Calculations on the reaction [C2H5S]* + Mo(CO)6 → [C2H5S]Mo(CO)5* + CO at a full inhibitor layer of diethyl sulfide (bound by Et2S → C2H5S* + C2H5*; 2.2 per nm²), less one molecule per cell, on bare TiN(100) surface (surface cell area 1.78 nm²) with r2SCAN+rVV10 (remark: an unconfirmed saddle) yield a Bader charge of the reacting S atom at the transition state of -0.49 e, a Bader charge of the reacting Mo atom at the transition state of 1.46 e and a Bader charge of the reacting C atom at the transition state of 1.04 e.